Simulation summary

At the r2SCAN+rVV10 level, a GaSn₄Sb(101̄3) slab [P6₃mc] shows a specific surface energy of 0.8 J/m2.
According to r²SCAN, Mn₄Ir₂PtGa [Imm2] has a bulk modulus B of 162 GPa.
According to r2SCAN+rVV10, AgCuPtS₂ [Cmc2₁] has a mean atomic volume of 17 Å³/atom.
At the r²SCAN level, a Li₅PS₄Cl₂(110) slab [Amm2] shows a specific surface energy of 0.3 J/m2.
At the r²SCAN level, Ca₃Sb [P3̄m1] shows a magnetization M of 0.0 μ_B/atom.
According to r²SCAN, Ag₃GaI₆ [C2] has a magnetization M of 0.0 μ_B/atom.
According to r2SCAN+rVV10, InSnSiSb [Pc] has a calculated density of 5.10 g/cm^3 and a density of states at the Fermi level of 0.01 per eV per atom.
At the r2SCAN+rVV10 level, HfTi₂Se₄ [Pnnm] shows a shear elastic modulus of 58 GPa and a modulus of elasticity in tension of 144 GPa.